DFT results

| Crystal | Space group | Case | Theory | Remark | Fermi contact term for ⁶⁹Ga [MHz] | Anisotropic part (A∥ − a_iso)/2 of the ⁶⁹Ga hyperfine interaction [MHz] |
|---|---|---|---|---|---|---|
| GaN | - | S-Li pair (S_N–Li_Ga), charge +1, spin 1, about Cs symmetry, nucleus: Ga with 3 N at 1.91 to 1.93 Å and 1 S at 2.29 Å, 4.87 Å from the atom with the most spin | HSE06 | the isotropic part lacks core polarization | -4.46 | 1.15 |
| β-Ga2O3 | C2/m | Ca on Ga's site next to Ge on Ga's site, charge +1, spin 1/2, on the Ga site with 4 O at a mean 1.84 Å and the Ga site with 6 O at a mean 2.00 Å, about C1 symmetry, nucleus: Ga with 6 O at 1.94 to 2.09 Å, 4.4 Å from the atom with the most spin | DD-PBE0 on HSE06 geometries | the isotropic part lacks core polarization | -7.34 | 0.67 |